First-principles data

We ran GGA-PBE on the (100) surface of B3N2As in Imm2 (4.3 Å film) and found that its electron affinity (EA) is 5.5 eV.